Computed values

cubic antiperovskite Ca₃GeO in Pm3̄m was studied in LDA, where its longitudinal sound velocity vl (polycrystalline) equals 6.447 km/s, its aggregate shear-wave velocity VS equals 4.026 km/s and its Debye temperature (elastic) equals 490.2 K.

Within PET-OMat-S (machine-learned potential), L12 Pt₃Pb in Pm3̄m is found to have a longitudinal sound velocity vl (polycrystalline) of 3.482 km/s, an aggregate shear-wave velocity VS of 1.467 km/s and a Debye temperature (elastic) of 190.0 K.

Be₂Si₂AsP₃ in C2 was studied in GAM, where its longitudinal sound velocity vl (polycrystalline) equals 7.955 km/s, its aggregate shear-wave velocity VS equals 4.964 km/s and its Debye temperature (elastic) equals 629.8 K.

Ba₂UNiO₆ in Fm3̄m was studied in HISS (remark: doubtful), where its longitudinal sound velocity vl (polycrystalline) equals 5.273 km/s, its aggregate shear-wave velocity VS equals 2.823 km/s and its Debye temperature (elastic) equals 386.7 K.

Zr₂Mo₂SiGe in P2₁/m was studied in PBEsol, where its longitudinal sound velocity vl (polycrystalline) equals 6.412 km/s, its aggregate shear-wave velocity VS equals 3.592 km/s and its Debye temperature (elastic) equals 464.9 K.

Within PBEsol, Hf₃ZrAl₂ in P3̄m1 is found to have a longitudinal sound velocity vl (polycrystalline) of 4.541 km/s, an aggregate shear-wave velocity VS of 2.534 km/s and a Debye temperature (elastic) of 312.3 K.

Within PBEsol, Ga₅AlP₄As₂ in Cm is found to have a longitudinal sound velocity vl (polycrystalline) of 5.804 km/s, an aggregate shear-wave velocity VS of 3.362 km/s and a Debye temperature (elastic) of 402.9 K.

Within PBEsol, Ta₅VCr₂ in I4/mmm is found to have a longitudinal sound velocity vl (polycrystalline) of 4.404 km/s, an aggregate shear-wave velocity VS of 1.777 km/s and a Debye temperature (elastic) of 240.4 K.

Rb₂Na₂Cd₂TeSe₃ in Pm was studied in PBEsol, where its longitudinal sound velocity vl (polycrystalline) equals 2.384 km/s, its aggregate shear-wave velocity VS equals 1.144 km/s and its Debye temperature (elastic) equals 122.2 K.

Ti₂Pt₃Zn in C2/m was studied in PBEsol, where its longitudinal sound velocity vl (polycrystalline) equals 4.829 km/s, its aggregate shear-wave velocity VS equals 2.469 km/s and its Debye temperature (elastic) equals 336.6 K.

Zr₈Pt₂In₃Ga₃ in I4/mmm was studied in PBEsol, where its longitudinal sound velocity vl (polycrystalline) equals 4.556 km/s, its aggregate shear-wave velocity VS equals 2.412 km/s and its Debye temperature (elastic) equals 299.8 K.

Within PBEsol, Ca₄Ag₁₆BiSb₃ in P4̄3m is found to have a longitudinal sound velocity vl (polycrystalline) of 3.725 km/s, an aggregate shear-wave velocity VS of 1.769 km/s and a Debye temperature (elastic) of 216.8 K.

FePd2Zn in P4/mmm was studied in PBEsol, where its longitudinal sound velocity vl (polycrystalline) equals 5.243 km/s, its aggregate shear-wave velocity VS equals 2.729 km/s and its Debye temperature (elastic) equals 382.0 K.

Within PBEsol, Hf₂WTiO₈ in Imm2 is found to have a longitudinal sound velocity vl (polycrystalline) of 6.469 km/s, an aggregate shear-wave velocity VS of 3.349 km/s and a Debye temperature (elastic) of 492.3 K.

Within PBEsol, Cr₂Pd₆Ni in Fmmm (remark: not the ground state) is found to have a longitudinal sound velocity vl (polycrystalline) of 5.203 km/s, an aggregate shear-wave velocity VS of 2.627 km/s and a Debye temperature (elastic) of 366.7 K.

CsRbV2N4 in F-43m was studied in BEEF-vdW, where its longitudinal sound velocity vl (polycrystalline) equals 6.054 km/s, its aggregate shear-wave velocity VS equals 3.129 km/s and its Debye temperature (elastic) equals 395.0 K.

Rb₃CrH₆ in Fm3̄m was studied in SevenNet-0 (machine-learned potential), where its longitudinal sound velocity vl (polycrystalline) equals 3.397 km/s, its aggregate shear-wave velocity VS equals 2.036 km/s and its Debye temperature (elastic) equals 258.3 K.

BeCd₃TeSe₃ in R3m was studied in PBEsol, where its longitudinal sound velocity vl (polycrystalline) equals 3.779 km/s, its aggregate shear-wave velocity VS equals 1.865 km/s and its Debye temperature (elastic) equals 209.5 K.

Within r²SCAN, Na3TeH in Pm-3m is found to have a longitudinal sound velocity vl (polycrystalline) of 4.139 km/s, an aggregate shear-wave velocity VS of 2.562 km/s and a Debye temperature (elastic) of 304.7 K.

Y₁₀CdAg in I4/mmm was studied in PBEsol, where its longitudinal sound velocity vl (polycrystalline) equals 3.869 km/s, its aggregate shear-wave velocity VS equals 2.170 km/s and its Debye temperature (elastic) equals 234.8 K.

K₂PdH₆ in Fm3̄m was studied in WC, where its longitudinal sound velocity vl (polycrystalline) equals 3.444 km/s, its aggregate shear-wave velocity VS equals 1.936 km/s and its Debye temperature (elastic) equals 262.4 K.

spinel CdIn2O4 in Fd-3m was studied in MACE-MPA-0 (machine-learned potential), where its longitudinal sound velocity vl (polycrystalline) equals 5.248 km/s, its aggregate shear-wave velocity VS equals 2.559 km/s and its Debye temperature (elastic) equals 351.3 K.

Within PBEsol, CoNi₂Zn in R3̄m is found to have a longitudinal sound velocity vl (polycrystalline) of 5.817 km/s, an aggregate shear-wave velocity VS of 3.028 km/s and a Debye temperature (elastic) of 454.4 K.

TiTaW₂ in F4̄3m was studied in EAM (force field), where its longitudinal sound velocity vl (polycrystalline) equals 4.729 km/s, its aggregate shear-wave velocity VS equals 2.521 km/s and its Debye temperature (elastic) equals 327.3 K.

Within PBEsol, Sr₆ZrO₈ in Fm3̄m is found to have a longitudinal sound velocity vl (polycrystalline) of 5.961 km/s, an aggregate shear-wave velocity VS of 3.487 km/s and a Debye temperature (elastic) of 446.5 K.

HgMoNiIr in I4/mmm was studied in HSE06, where its longitudinal sound velocity vl (polycrystalline) equals 4.498 km/s, its aggregate shear-wave velocity VS equals 2.260 km/s and its Debye temperature (elastic) equals 306.4 K.

GaBSi₄P₂ in I4̄ was studied in LDA, where its longitudinal sound velocity vl (polycrystalline) equals 8.065 km/s, its aggregate shear-wave velocity VS equals 4.877 km/s and its Debye temperature (elastic) equals 621.6 K.

VRuTe3 in R-3 was studied in r²SCAN, where its longitudinal sound velocity vl (polycrystalline) equals 3.521 km/s, its aggregate shear-wave velocity VS equals 1.879 km/s and its Debye temperature (elastic) equals 217.4 K.

GaAlInN₃ in Cc was studied in MACE-MPA-0+D3(BJ) (machine-learned potential), where its longitudinal sound velocity vl (polycrystalline) equals 7.079 km/s, its aggregate shear-wave velocity VS equals 3.902 km/s and its Debye temperature (elastic) equals 561.5 K.

Within PBEsol, ZrTaNi₄Si₄ in Cmmm is found to have a longitudinal sound velocity vl (polycrystalline) of 6.314 km/s, an aggregate shear-wave velocity VS of 3.300 km/s and a Debye temperature (elastic) of 467.8 K.

Ca₃PCl₃ perovskite was studied in PBEsol, where its longitudinal sound velocity vl (polycrystalline) equals 5.846 km/s, its aggregate shear-wave velocity VS equals 3.463 km/s and its Debye temperature (elastic) equals 388.3 K.

Within PBEsol, Ca₂MgHg₃O₆ in C2/m is found to have a longitudinal sound velocity vl (polycrystalline) of 3.961 km/s, an aggregate shear-wave velocity VS of 1.744 km/s and a Debye temperature (elastic) of 234.2 K.